PBEsol predicts that tetragonal MnCoAl₂ (space group No. 123) (-1.2% equibiaxial strain in (110)) has an ε_⊥ (normal to the (110) plane) of 1.152 %. PBE gives Sn5SSeTe3 (space group I4mm) (+1% biaxial strain in the (110) plane) an ε_⊥ (normal to the (110) plane) of -0.113 %.